Simulation summary

When a surface Mo atom (bonded to 10 Mo, and to Co of the adsorbate; 0.1 Å above the adsorbate-free surface's top heavy atom; one of 3 alike) beside the adsorbed product of the step Co(C5H5)(CO)* → Co(C5H5)* + CO* (earlier: CoCp(CO)2 dissociates at its bond to CO) on Mo(110) (clean surface) (adsorbed at an areal density of 0.89/nm²) is calculated with r²SCAN+rVV10 (remark: the product may have lower forms), the shortest bond length Mo-Mo is 2.64 Å, the longest bond length Mo-Mo is 3.23 Å and the bond length Mo-Co (to the adsorbate) is 2.34 Å.